{"compound": "thortveitite-type scandium pyrosilicate", "system": "substitutional Nb on the Si site, substitution level 1/8", "method": "EV93", "total magnetic moment per cell [μB]": 0.999, "largest on-site spin moment [μB]": 0.648}
{"compound": "Pt2Ni3CuAl6", "space_group": "Amm2", "system": "Fe substituting for Pt (next to 8 Al, 1 Cu, 1 Ni and 4 Pt), 1 in 4", "method": "DFT-LDA", "DOS within ~0.4 eV of EF [states/eV per atom]": 0.356, "spin polarization ratio near the Fermi energy [%]": 4.11, "total magnetic moment per cell [μB]": 0.736, "largest on-site spin moment [μB]": 0.732}
{"compound": "hexagonal tungsten mononitride", "space_group": "P6̄m2", "system": "substitutional Ti on the W site, substitution level 1/18", "method": "DFT (PBEsol)", "substitution energy E_sub [eV]": -4.23}
{"compound": "WSTe", "space_group": "Cm", "system": "substitutional Cl on the Te site (site 2 of 4), Cl doping level: 12.5%", "method": "r²SCAN+rVV10", "a-axis lattice constant [Å]": 27.65, "b-axis lattice constant [Å]": 3.315, "unit-cell parameter c [Å]": 5.747, "⟨d⟩ from the doped site to its 3 NNs [Å]": 2.525, "volume change per atom [%]": -2.075}
{"compound": "La5RuTe4", "space_group": "I4/m", "system": "(001) surface, 6.4 Å film", "method": "HSE06 hybrid DFT", "remark": "doubtful: it includes the strain energy of another functional's geometry", "E_surf [J/m²]": 0.43}
{"compound": "PdPt₂NiGe₂", "space_group": "P3m1", "method": "MACE-MPA-0 (machine-learned potential)", "frequency of the lowest Γ-point optical mode (negative values denote imaginary frequencies) [cm⁻¹]": 78.65}
{"compound": "SrTa₂V₂O₁₁", "space_group": "Cm", "system": "substitutional Zr on the vanadium site (site 2 of 2), substitution level 1/4", "method": "r²SCAN50", "calculated largest energy gap near the Fermi level [eV]": 6.844, "calculated occupied-unoccupied gap [eV]": 6.844, "total magnetic moment per cell [μB]": 1, "largest on-site spin moment [μB]": 0.871}
{"compound": "SrPdSi", "space_group": "P213", "system": "Ag substituting for Pd, 1 in 16", "method": "r2SCAN meta-GGA", "substitution energy E_sub [eV]": 1.47}
{"compound": "Ta₂Co", "space_group": "I4/mcm", "system": "substitutional Ga on the Ta site, substitution level 1/16", "method": "DFT (PBEsol)", "DOS within ~0.4 eV of EF [states/eV per atom]": 0.920}
{"compound": "Rb₄Cl₃Br", "space_group": "I4/mmm", "system": "substitutional K on the Rb site (next to 2 Br and 4 Cl), substitution level 1/16", "method": "r2SCAN meta-GGA", "calculated largest energy gap near the Fermi level [eV]": 5.269, "calculated occupied-unoccupied gap [eV]": 5.269}
{"compound": "CsLaTe2", "space_group": "R3m", "system": "(11-20) surface, 11.7 Å film", "method": "PBEsol+D3(BJ)", "EA [eV]": 2.46}
{"compound": "LiZrRhPb", "space_group": "F4̄3m", "method": "HSE06 hybrid DFT", "calculated largest energy gap near the Fermi level [eV]": 1.620, "calculated occupied-unoccupied gap [eV]": 1.620}
{"compound": "CsPd₂F₅", "space_group": "C2/c", "system": "neutral F vacancy (site 2 of 2), 32-site supercell", "method": "HSE06 hybrid DFT", "DOS within ~0.4 eV of EF [states/eV per atom]": 0.188}
{"compound": "Au₄Si", "space_group": "I4̄2m", "method": "PET-MAD-S 1.6 (machine-learned potential)", "V/N [Å³ per atom]": 18.2}
{"compound": "Ca₄BiTe₂I(100) surface", "space_group": "I4/mmm", "system": "d_slab = 9.5 Å", "method": "r2SCAN meta-GGA", "E_surf [J/m²]": 0.35}
{"compound": "Hf2ZrN2", "space_group": "R3m", "system": "(11-20) surface, 8.0 Å film", "method": "r2SCAN meta-GGA", "E_surf [J/m²]": 2.39}
{"compound": "BaCaMn2O5", "space_group": "P4/mmm", "system": "Na substituting for Ca, 1 in 4", "method": "HSE06 hybrid DFT", "remark": "not the ground state", "total magnetic moment per cell [μB]": 31, "largest on-site spin moment [μB]": 3.420}
{"compound": "Hf₂WCr₃", "space_group": "R3̄m", "system": "neutral Cr vacancy, 24-site supercell", "method": "r2SCAN meta-GGA", "DOS within ~0.4 eV of EF [states/eV per atom]": 0.856}
{"compound": "CoCu₂(112̄0) surface", "space_group": "P6̄m2", "system": "d_slab = 4.9 Å", "method": "DFT (PBEsol)", "total magnetic moment per atom [μ_B/atom]": 0.56}
{"compound": "Ca₂Pd₂Ga(100) surface", "space_group": "C2/c", "system": "d_slab = 14.3 Å", "method": "r2SCAN meta-GGA", "E_surf [J/m²]": 0.98}
{"compound": "Fe₃Pt₄PdNi₄", "space_group": "Pm", "system": "neutral Ni vacancy (next to 4 Fe, 2 Ni, 2 Pd and 4 Pt), 24-site supercell", "method": "HSE06 hybrid DFT", "DOS within ~0.4 eV of EF [states/eV per atom]": 0.293, "spin polarization ratio near the Fermi energy [%]": -28.72, "total magnetic moment per cell [μB]": 31.76, "largest on-site spin moment [μB]": 3.704}
{"compound": "In2Cu2Hf3Se8", "space_group": "P-1", "system": "Te substituting for Se (site 3 of 4), 1 in 16", "method": "HLE16", "calculated largest energy gap near the Fermi level [eV]": 0.636, "calculated occupied-unoccupied gap [eV]": 0.636}
{"compound": "Hf3Zr4TiN8", "space_group": "R-3m", "system": "Se substituting for N (next to 3 Hf and 3 Zr), 1 in 16", "method": "DFT (PBEsol)", "substitution energy E_sub [eV]": 5.10}
{"compound": "Ti5Sn", "space_group": "Cmmm", "method": "SOGGA", "DOS within ~0.2 eV of EF [states/eV per atom]": 1.217}
{"compound": "LaTlI", "space_group": "P3̄m1", "system": "nanosheet, 1L", "method": "r²SCAN+rVV10+SOC", "calculated smallest valence-to-conduction band gap at the same k-point [eV]": 0.731}
{"compound": "LiO (dilithium peroxide)", "space_group": "Pnma", "system": "(001)-oriented surface, d_slab = 12.3 Å", "method": "HSE12s", "remark": "doubtful: it includes the strain energy of another functional's geometry", "E_surf [J/m²]": 0.93}
{"compound": "CaZn(110) surface", "space_group": "Pm3̄m", "system": "d_slab = 20.4 Å", "method": "r2SCAN meta-GGA", "DOS within ~0.2 eV of EF [states/eV per atom]": 0.670}
{"compound": "Ba2AgCu", "space_group": "P21/m", "system": "(010) surface, 4.6 Å film", "method": "HSE06 hybrid DFT", "VBM depth below vacuum [eV]": 2.48}
{"compound": "Hg₃STe₂(100) surface", "space_group": "Imm2", "system": "d_slab = 4.5 Å", "method": "vdW-DF-cx", "EA [eV]": 4.02}
{"compound": "1T'-tantalum(IV) telluride", "system": "substitutional La on the Ta site (site 1 of 2), substitution level 1/9", "method": "r²SCAN+D3(BJ)", "DOS within ~0.4 eV of EF [states/eV per atom]": 0.482}
{"compound": "Y4Ir3Au", "space_group": "P4/mmm", "method": "DFT (PBEsol)", "formation enthalpy [eV/atom]": -0.79}
{"compound": "HfZrN2O", "space_group": "I4mm", "system": "neutral H interstitial, 25-atom cell, from the pure elements", "method": "MACE-MPA-0 (machine-learned potential)", "defect formation energy [eV]": 0.68}